DFT results

Compound  Space group  Case  Functional  Remark  Result
ordered HgTe0.75Se0.25  No. 215  -  DFT-PBEsol  -  Voigt–Reuss–Hill shear modulus 13.38 GPa; VRH-averaged elastic modulus E 36.46 GPa; ω_max(Γ) of the simulation cell 149.7 cm-1; formation energy referenced to the F-43m phases of HgTe and HgSe 8.406 meV per atom; VRH Poisson's ratio 0.362; polycrystalline longitudinal sound velocity 2.791 km/s
ZrReSi  No. 189  -  DFT (r2SCAN)  -  ΔE_f -0.8 eV/atom
Mg2Cu3P  R-3m  -  DFT-PBEsol  -  ΔE_f -0.2 eV/atom
Sc2Mn2RuSn  No. 12  -  hybrid DFT (HSE06)  -  net magnetization 1.3 μ_B/atom
LaAuN  No. 129  -  HISS  -  calculated band-gap energy 0.0 eV
NbIr4  I4/m  -  DFT-PBEsol  -  compression modulus 342 GPa
ordered Sc0.5Ga0.5N  No. 99  -  hybrid DFT (HSE06)  -  ΔE_f -1.0 eV/atom
Ta2Hf5  No. 139  -  optB88-vdW  -  ΔE_f 0.1 eV/atom
Mg4NiTl  No. 97  -  hybrid DFT (HSE06)  -  DOS near E_F (about ±0.2 eV) 0.316 states/eV per atom
Ba4MgSe5  No. 166  -  DFT-PBEsol  -  second-order elastic constant C13 32.99 GPa; second-order elastic constant C33 66.62 GPa; second-order elastic constant C44 31.12 GPa; VRH Poisson's ratio 0.299; polycrystalline longitudinal sound velocity 3.722 km/s; S-wave velocity of the polycrystalline material 1.993 km/s
IrPdCuGa  No. 216  +2% biaxial strain in (001), no Poisson relaxation  DFT-PBEsol  -  lowest Γ-point phonon frequency excluding acoustic modes (imaginary reported as negative) 127.6 cm-1
AlB4N5  I-4m2  -2.25% biaxial strain in the (001) plane  DFT-PBEsol  -  calculated band-gap energy 2.8 eV
Ir5Al4Ge  P4/mmm  +1% uniaxial strain along [110]  DFT-PBEsol  doubtful  DOS near E_F (about ±0.2 eV) 0.350 states/eV per atom
TaVCr4Ga2  No. 139  -  DFT (r2SCAN)  doubtful  V/N 14 Å³/atom
ordered Mg1.5Zn0.5OS  No. 5  -  HISS  -  compression modulus 95 GPa
Hf2SnS3Se3  No. 156  ε_biax = -3% in the (0001) plane  B3LYP+SOC  -  calculated min. direct gap 1.903 eV